Computed values

Compound	Symmetry	System	Theory	Remark	Result
Co8WO4(SO4)7	Cmm2	-	r2SCAN+U	-	average volume per atom 11.5 Å3/atom
Sr2Bi3FeO12	P-31m	-	r2SCAN	-	bulk modulus K 87 GPa
Zn5Ga3Al2As5S5	Pmm2	-	r2SCAN	-	formation enthalpy -0.74 eV/atom
InAl2Sb3	P63mc	-	r2SCAN	-	electronic dielectric permittivity εel (r2SCAN meta-GGA) 11.24
Ba8Sb2Se5	I4/mmm	-	HSE06+D3	-	mass density 4.85 g/cm3; energy above the convex hull of competing phases 152 meV/atom
Ti6V4Fe3Ir3Bi2	I-4m2	-	r2SCAN	the magnetic order is undecided	largest local moment 2.05 μB; μ_0M_s 0.00 T; unsigned degree of spin polarisation at EF 0.00 %
NaRh5In4	C2/m	-	PBEsol	-	net magnetization 0.00 Bohr magnetons per atom
Ta8W7Au6	I4/mmm	-	r2SCAN	-	mass density 18.34 g/cm3; energy above the convex hull of competing phases 21 meV/atom; cohesive energy (E_coh) 6.76 eV/atom; DOS at the Fermi level 0.39 per eV per atom
Li4Co5Ge3O16	P2	-	r2SCAN+U	-	average volume per atom 9.2 Å3/atom
W3ReSi8	Cmmm	-	r2SCAN	-	average volume per atom 13.3 Å3/atom
HfS	P63/mmc	-	r2SCAN	-	formation enthalpy -1.39 eV/atom
Hg4SeS3	Pmn21	-	r2SCAN with spin-orbit coupling	-	r2SCAN+SOC band gap 0.00 eV
BaCdSe2	Pnma	-	r2SCAN+rVV10	-	shear modulus G 21 GPa; modulus of elasticity 53 GPa
V2W2MoO14	P1	-	r2SCAN+D4	-	net magnetization 0.00 Bohr magnetons per atom
Zr5Sb2	Ibam	elements: metals	r2SCAN	-	lowest energy change on exchanging the positions of two dissimilar atoms 1.65 eV
Ba7Cd2Te8	R-3m	-	r2SCAN+rVV10	-	net magnetization 0.00 Bohr magnetons per atom